Within r2SCAN+rVV10, InLi2Br3 (Cmcm, orthorhombic) is found to have a formation energy per atom of -1.36 eV atom⁻¹.

Within r2SCAN+rVV10, Pa3NaO8 (Pm-3m, cubic) (remark: without LO-TO splitting) is found to have an ω_max(Γ) of 674 1/cm.

ScMg4O4N (I4/mmm, tetragonal) was studied in DFT (r2SCAN), where its density equals 3.71 g/cm^3, its energy relative to competing phases equals 43 meV atom⁻¹ and its E_coh equals 5.47 eV atom⁻¹.

Within DFT (r2SCAN), orthorhombic Ba2SiO4 (Pnma, orthorhombic) (temperature: 300) is found to have a maximum directional lattice thermal conductivity at 300 K from the Boltzmann transport equation with r2SCAN of 1.23 W/(m·K), a direction-averaged phonon thermal conductivity of the isotopically pure crystal at 300 K from the Boltzmann transport equation with r2SCAN of 1.14 W/(m·K), a r2SCAN BTE 4ph share of heat-carrying phonon scattering at T = 300 K of 21 % and a phonon mean free path at which the normalized cumulative κ_L reaches 0.5 (BTE with r2SCAN, T = 300 K) of 9.9 nm.

Within DFT (r2SCAN), Ga2Mg2CaN4 (C2/m, monoclinic) is found to have a density of 4.18 g/cm^3 and an E_coh of 4.21 eV atom⁻¹.

ZnBr3Cl (C2/c) was studied in r2SCAN+rVV10, where its density equals 3.65 g/cm^3, its energy relative to competing phases equals 31 meV atom⁻¹ and its E_coh equals 2.17 eV atom⁻¹.

PtHgO2 (C2/m, monoclinic) was studied in optB86b-vdW, where its volume equals 15.1 Å³ per atom.

Cs2AgAlP2 (Ibam) was studied in r2SCAN+rVV10, where its volume equals 26.8 Å³ per atom.

Within r2SCAN+rVV10, chalcopyrite FeCuSe2 is found to have a m*_DOS,e of 2.16 m_0, an effective electron mass m_n* in the direction of lowest mass of 1.71 m_0, an electron effective mass in the heaviest direction of 1.92 m_0, a splitting between the lowest and next conduction bands at the conduction band minimum of 0.17 eV, a hole density-of-states effective mass of 1.30 m_0 and a hole effective mass in the lightest direction of 0.64 m_0.

Within DFT (r2SCAN), PtZnGe (F-43m) is found to have a formation energy per atom of -0.40 eV atom⁻¹.

ZrScI4 (Cm, monoclinic) was studied in r2SCAN+rVV10, where its density equals 5.40 g/cm^3, its energy relative to competing phases equals 61 meV atom⁻¹ and its E_coh equals 3.83 eV atom⁻¹.

MgCsBr3 (P6_3/mmc, hexagonal) was studied in DFT (LDA), where its volume equals 29.6 Å³ per atom.